Calculated properties

Compound	Symmetry	Theory	Mean atomic volume [Å³/atom]
FeTaO4	F222	PET-OMat-S (machine-learned potential)	13